{"formula": "Sb substituting for one Al atom at a depth of 2.2 Å in Al/Ir-terminated IrAl(110)", "xc": "rev-vdW-DF2", "remark": "this method missed its lab check on pure metals", "substitution energy (Sb taken from gaseous SbH3 minus 3/2 H2, Al returned to solid Al) [eV]": 1.56, "segregation energy (from the like site 4.4 Å deep, negative if this site is favored) [eV]": -0.76}
{"formula": "TiSi2", "sg": "Fddd", "case": "free-standing 0.81 nm diameter [010] nanowire, with a the shortest axis and c the longest, 30 atoms per repeat, as Ti10Si20, 300 K, current along the wire, by projection on atomic spheres", "xc": "r2SCAN", "remark": "partly reconstructed from the ideal cut; magnetic here, unlike the bulk, perhaps spuriously; functionals differ widely on its moments", "share of the ballistic conductance (on the undercoordinated atoms) [%]": 87.0}
{"formula": "V_O near the a-Al2O3/a-In3GaZn2O8 interface", "case": "at a depth of 1.4 Å in amorphous In3GaZn2O8 from interface 2, with 1 Ga, 2 In and 1 Zn nearest neighbors, EF = E_VBM of a-In3GaZn2O8, relative to molecular O2", "xc": "HSE06", "remark": "one site in one model; not converged with the cell's size; a lower structure may be missing; not checked against measurements", "formation energy (charge +2) [eV]": -0.70}
{"formula": "a-InGaZnO (In:Ga:Zn = 2:1:1)", "case": "In atom (with a share of the trapped electrons; neighbours O at 2.14, 2.16, 2.28 and 2.60 Å; nearest metal In at 2.84 Å; 4.36 Å from the defect) at interstitial H (charge -1; as a hydroxyl; nearest metals Ga at 2.4 Å, In at 2.5 Å, In at 2.6 Å, Zn at 2.7 Å and In at 3.0 Å)", "xc": "r2SCAN", "remark": "such values missed their lab check, which had only other elements; a learned potential made the glass; it may ionize in a larger cell; metals trap two of the electrons, and in HSE06 such forms are almost never as stable as charge +1", "quadrupole coupling C_Q of ¹¹⁵In [MHz]": -361, "field-gradient asymmetry η": 0.56}
{"formula": "the aqueous cleavage of the Si-O bond of Si(OH)3-OZr(OH)3 (a cluster model of a silicate of Zr) by HF", "case": "3 further explicit waters, etchant at 1 mol/L, associative path", "xc": "ωB97M-V/C-PCM//B3LYP-D4", "remark": "this method missed its lab check; the metal has fewer neighbors than in many solids, so may react far more easily than its film; the metal may hold too few waters; forms with a further bridge, which can be much lower, were left out", "Gibbs energy barrier at 25 °C (largest rise from the reactants or any minimum reached first) [kJ/mol]": 67.6, "log10 of the Eyring rate per bond in s⁻¹ (25 °C, 1 mol/L of etchant)": 1.0}
{"formula": "pair of neutral B and W atoms in vacuum", "case": "zero of energy at infinitely separated atoms, lowest electronic state obtained", "xc": "scalar-relativistic MP2", "remark": "not checked against measurements; lacks spin-orbit coupling, which matters here", "interaction energy (1.3 Å apart) [eV]": 6.282, "interaction energy (1.4 Å apart) [eV]": 2.155, "interaction energy (1.5 Å apart) [eV]": -0.387, "interaction energy (1.6 Å apart) [eV]": -1.621, "interaction energy (1.8 Å apart) [eV]": -2.915}
{"formula": "monoclinic (P21/c) ZrO2 with Ge on 6.25% of the cation sites", "case": "clamped to the polar phase's (001) plane at -1% biaxial strain, in its own lowest orientation, one quasi-random Zr30Ge2O64 cell", "xc": "LDA", "remark": "not checked against measurements", "energy relative to the polar Pca21 film [meV per formula unit]": -28.0}
{"formula": "wurtzite GaN with Gd on 8.33% of the cation sites", "case": "(0001) film at +1% biaxial strain, one quasi-random Ga44Gd4N48 cell", "xc": "r2SCAN", "remark": "the same calculation in r2SCAN+rVV10 missed its lab check", "optical permittivity perpendicular to c": 5.72, "optical permittivity along c": 5.79}
{"formula": "triclinic ordered Hf0.5Zr0.5O2", "sg": "P-1, #2", "case": "point defect Er_Zr, alloy with ordered site occupancies", "xc": "DD-RSH-CAM", "remark": "this charge state isn't settled", "distance from the Er atom to its nearest neighbour, O (charge +3) [Å]": 2.12, "displacement of the Er atom from the lattice site (charge +3) [Å]": 0.53, "distance from the Er atom to its nearest neighbour, O (charge +1) [Å]": 2.17, "displacement of the Er atom from the lattice site (charge +1) [Å]": 0.20, "distance from the Er atom to its nearest neighbour, O (charge -1) [Å]": 2.17, "displacement of the Er atom from the lattice site (charge -1) [Å]": 0.04}
{"formula": "the gas-phase ion-pair formation e⁻ + Mg(CF3)Cl → Mg(CF3)⁺ + Cl⁻ + e⁻", "xc": "CCSD(T)//ωB97X-D3(BJ)", "remark": "not checked against measurements", "thermochemical threshold energy at 0 K [eV]": 8.77}
{"formula": "the gas-phase dissociation ZrCl4(PH3)⁺ → ZrCl3(PH3) + Cl⁺", "xc": "ωB97M-V//ωB97X-D3(BJ)", "remark": "not checked against measurements", "dissociation energy at 0 K [eV]": 7.95}
{"formula": "reaction Ir(Cp)* → Ir(cyclo[CCHCHCHCH])* + H* on Ir(211)", "xc": "RPBE//rev-vdW-DF2", "activation barrier from the adsorbed reactant [eV]": 0.78}
{"formula": "the gas-phase dissociation Rh(NH2)(OAc)2⁻ (rearranged) → Rh(NH2)(OAc)⁻ (rearranged) + OAc", "xc": "ωB97M-V//ωB97X-D3(BJ)", "remark": "not checked against measurements", "dissociation energy at 0 K [eV]": 3.76}
{"formula": "4H-SiC", "sg": "P63mc", "case": "P on Si's site next to interstitial H, on the hexagonal site of Si, net spin 0 μB at charge +2 and 1 μB at charge +1, in a metastable form at charge +2", "xc": "DD-r2SCAN", "remark": "one charge is never the lowest (negative U); the pair isn't bound at some charges; one vibration describes it poorly; from an extrapolated curve; such values missed their lab check", "Huang Rhys factor (charge +1, from the geometry of charge +2)": 16}
{"formula": "substitutional F at the O site in a-InGaZnO with In:Ga:Zn = 5:1:3", "case": "O site originally coordinated by Zn (2.10 Å) and three In (2.10, 2.12, 2.33 Å), EF at the CBM, referenced to ½F2 and ½O2", "xc": "HISS", "remark": "a learned potential made the glass; not checked against measurements; one site in one model", "formation energy (charge +1) [eV]": -0.75}
{"formula": "Si(111), with one H on each top Si atom", "case": "etch step (*Si)GeBr3 + HF(g) → *SiH + GeBr3F(g) (HF breaking the last Ge-Si back bond), 1.15 nm² cell", "xc": "HSE06-D3(BJ)//r2SCAN+rVV10", "remark": "not checked against measurements", "adsorption energy before reaction (negative if bound) [eV]": -0.23, "reaction energy (from the separated reactants to the separated products) [eV]": 0.72, "reaction energy (from the separated reactants to the adsorbed products, before desorption) [eV]": 0.30, "desorption energy of the gaseous product [eV]": 0.42}
{"formula": "(P, N) co-doped anatase TiO2 (1 P_Ti + 1 N_O in 8 f.u.)", "case": "most stable ordering identified (P1), optimized at zero stress, undistorted anatase axes labeled so that a ≤ b, single-domain state at 0 K and fixed strain", "xc": "PBEsol", "remark": "the same calculation in r2SCAN+rVV10 missed its lab check; the field probably drives it into or near another form; the cell is polar, so this may be a frozen ferroelectric's response", "permittivity between fields of ±1 MV/cm (along b)": 68.0, "polarization induced by 1 MV/cm (along b, in the stiffer sense) [μC/cm²]": 3.85, "energy density stored at 1 MV/cm (along b, in the stiffer sense) [J/cm³]": 1.84, "polarization induced by 1 MV/cm (along b, in the softer sense) [μC/cm²]": 8.02, "energy density stored at 1 MV/cm (along b, in the softer sense) [J/cm³]": 4.54}
{"formula": "amorphous In-Ga-O with In:Ga = 1:1", "case": "Ga atom (bonded to 4 O; to 5 O without the defect; 3.56 Å from the defect) at interstitial H (charge +1; as a hydroxyl; nearest metals In at 2.7 Å, In at 2.7 Å, In at 2.7 Å, Ga at 3.0 Å and In at 3.3 Å)", "xc": "r2SCAN", "remark": "not checked against measurements; a learned potential made the glass; without the cell's charged background, about 0.2 eV higher per unit of positive charge; with the core hole its sign may differ", "initial-state Ga 1s binding-energy shift (relative to its element's mean in the defect-free film) [eV]": 0.16, "initial-state Ga 1s binding-energy shift (relative to the same atom without the defect) [eV]": 0.28}
{"formula": "reaction CH3CH2C(O)CHCHCHC* + O* → CH3CH2C(O)CHCCHC* + OH* on the Ru(0001) surface", "xc": "rev-vdW-DF2", "remark": "this method missed its lab check", "activation barrier from the separately adsorbed reactants [eV]": 1.54}
{"formula": "shorted metal-ferroelectric-metal structure of Pca2_1 Hf0.5Zr0.5O2(001) with Ti-terminated TiN(111) as top and bottom electrodes", "case": "thickness 8 cation planes, ordered alloy, NaCl-type TiN strained to the film, abrupt single-domain model, cubic fluorite as the polarization reference, top interface with 1/2 additional F per outermost cation, polarization up (toward the top)", "xc": "r2SCAN+rVV10", "remark": "not checked against measurements; sensitive to spin", "electric displacement field in the film's middle [μC/cm²]": 52.4}
{"formula": "the reaction CO2* → CO* + O* on Rh(111) precovered with 9.9 O per nm²", "case": "1.01 nm² cell", "xc": "harmonic transition-state theory on optB88-vdW//rev-vdW-DF2", "remark": "the same calculation in rev-vdW-DF2 missed its lab check on clean surfaces' barriers; the layer rearranges into a higher form than its reference, and a lower one may exist; the search may have missed a lower arrangement of the layer", "log10 of the forward rate constant in s⁻¹ (200 °C)": -14.1, "log10 of the forward rate constant in s⁻¹ (300 °C)": -9.8, "log10 of the forward rate constant in s⁻¹ (400 °C)": -6.7, "log10 of the backward rate constant in s⁻¹ (300 °C, per site at unit coverages)": 4.9, "log10 of the reaction probability per collision from the gas (300 °C, if the layer doesn't block it)": -21.3}
{"formula": "gaseous PH2Cl", "case": "name: chlorophosphine", "xc": "binary-encounter-Bethe (BEB) theory on Hartree-Fock orbitals with an ωB97M-V threshold", "remark": "not checked against measurements", "electron-impact ionization rate coefficient (Maxwellian electrons, kT = 2 eV) [m³/s]": 1.8e-16, "electron-impact ionization rate coefficient (Maxwellian electrons, kT = 3 eV) [m³/s]": 1.6e-15, "electron-impact ionization rate coefficient (Maxwellian electrons, kT = 5 eV) [m³/s]": 1.1e-14, "electron-impact ionization rate coefficient (Maxwellian electrons, kT = 10 eV) [m³/s]": 5.5e-14}
{"formula": "OH-covered a-SiO2 with 4.1 OH nm⁻²", "case": "reaction OH* + aniline → NHPh* + H2O (surface group's replacement), periodic surface cell, 1.45 nm²", "xc": "ωB97M-V//r2SCAN+rVV10", "remark": "not checked against measurements; a higher saddle may lie on the way; one patch of a glass that a learned potential made", "activation barrier (from the adsorbed state) [eV]": 1.81, "transition-state energy (relative to the separated reactants) [eV]": 0.64, "reverse barrier (from the adsorbed products) [eV]": 0.76, "overall barrier (largest rise from any state to a later one, desorption included) [eV]": 1.81}
{"formula": "Ga2O3 in the amorphous state", "case": "H atom (neighbours Ga at 1.65 Å (which has 4 O), Ga at 1.70 Å (4 O); nearest O at 2.35 and 2.46 Å) at an O vacancy holding one H (charge 0; as H on metal; the missing O was bonded to 3 Ga; nearest metals Ga at 1.7 Å, Ga at 1.8 Å, Ga at 2.4 Å, Ga at 3.0 Å and Ga at 3.2 Å)", "xc": "HSE06 on r2SCAN geometries", "remark": "a learned potential made the glass; this form is never the stable one in HSE06", "net s spin on the atom (in its PAW sphere) [electrons]": 0.000}
{"formula": "MoOCl4 adsorbed on Mo(110)", "xc": "optB88-vdW//rev-vdW-DF2", "remark": "the same calculation in rev-vdW-DF2 missed its lab check on binding energies; some starts fell apart, so it may be short-lived", "harmonic free energy of adsorption at 10 Pa (200 °C) [eV]": -4.63, "harmonic free energy of adsorption at 10 Pa (300 °C) [eV]": -4.36, "harmonic free energy of adsorption at 10 Pa (400 °C) [eV]": -4.09}
{"formula": "aq. reaction producing InFCl2(H2O) + SbH3 from HF + InCl2(SbH2)(H2O)", "case": "1 mol dm⁻³ in pure water, undissociated forms, no explicit solvent", "xc": "ωB97M-V/C-PCM//B3LYP-D4", "remark": "checked against only a few measurements", "Gibbs energy of reaction at 25 °C [kJ/mol]": 33.8}
{"formula": "V_O near the a-Al2O3/a-SiO2 interface", "case": "at a depth of 0.1 Å in amorphous SiO2 from interface 2, with 1 Al and 1 Si nearest neighbors", "xc": "HISS", "remark": "one site in one model; a nearby site is lower; a lower state of another sort isn't counted; includes a wider rearrangement of the stack; not converged with the cell's size; the same calculation in HSE06 missed its lab check", "transition level above valence band of amorphous Al2O3 (+2/0) [eV]": 2.38}
{"formula": "cubic cobalt disilicide (CoSi2)", "sg": "Fm-3m, #225", "case": "freestanding 0.71 nm (100) film, thickness 5 atomic layers, two Si-terminated surfaces, plus an ordered top-side N adlayer, areal density 7.1 at./nm²", "xc": "r2SCAN", "height of N above the film's highest atom [Å]": 0.86, "shortest distance from adsorbed N to Si [Å]": 1.76}
{"formula": "SiH3(NMe2) adsorbed on bare InP(110)", "case": "adsorbed without dissociation, 0.68/nm²", "xc": "rev-vdW-DF2//r2SCAN+rVV10", "remark": "the same calculation in r2SCAN+rVV10 missed its lab check", "adsorption energy (negative if bound) [eV]": -0.88}
{"formula": "wurtzite gallium mononitride", "case": "Fe_Ga–V_N center, charge +1, spin 5/2, about Cs symmetry, nucleus: Ga with 4 N at 1.94 to 1.95 Å, 3.19 Å from the atom with the most spin, mean of 2 alike", "xc": "PBEsol on HSE06 geometries", "remark": "the sign means little, as η is near 1", "quadrupole coupling eQVzz/h of ⁶⁹Ga [MHz]": 4.66}
{"formula": "a-InGaZnO (In:Ga:Zn = 5:1:6)", "case": "In atom (bonded to 5 O; 4.00 Å from the defect) at an O vacancy holding one H (charge -1; as H on metal; the missing O was bonded to 3 In; nearest metals In at 1.9 Å, In at 2.2 Å, In at 2.4 Å, In at 2.5 Å and Ga at 3.6 Å)", "xc": "r2SCAN", "remark": "such values missed their lab check, which had only other elements; a learned potential made the glass; it may ionize in a larger cell; metals trap two of the electrons, and in HSE06 such forms are almost never as stable as charge +1; includes a lasting rearrangement of the glass", "quadrupole coupling C_Q of ¹¹⁵In [MHz]": -176, "field-gradient asymmetry η": 0.59}
{"formula": "HI/β-Mo2N(001) (mixed Mo/N termination)", "xc": "detailed balance with unit sticking on optB88-vdW//rev-vdW-DF2", "remark": "the same calculation in rev-vdW-DF2 missed its lab check on binding energies", "log10 of the desorption rate constant in s⁻¹ (200 °C)": 6.4, "log10 of the desorption rate constant in s⁻¹ (300 °C)": 7.8, "log10 of the desorption rate constant in s⁻¹ (400 °C)": 8.8}